DFT results

Formula; Space group; Method; Remark; Excess enthalpy over a mechanical mixture of R-3m Ba2SeTe and R-3m Sr2SeTe [meV atom⁻¹]
Ba4Sr2Se3Te3; P-1; HSE06; doubtful: it includes the strain energy of another functional's geometry; 11.57